Calculated properties

amorphous InGaZnO4 of low density (4.75 g/cm³), H atom (of a hydroxyl; nearest O at 0.972 and 2.45 Å; its O has Zn at 1.94 Å (which has 4 O), Zn at 2.13 Å (3 O), In at 2.17 Å (6 O)) at interstitial H (charge -1; as a hydroxyl; nearest metals Zn at 2.4 Å, In at 2.5 Å, Zn at 2.5 Å, Zn at 2.9 Å and Ga at 3.1 Å) by r²SCAN (remark: such values missed their lab check, which had only other elements; a learned potential made the glass; metals trap two of the electrons, and in HSE06 such forms are almost never as stable as charge +1) -> C_Q (e²qQ/h) of ²H 0.280 MHz, asymmetry parameter of the nuclear quadrupole interaction 0.04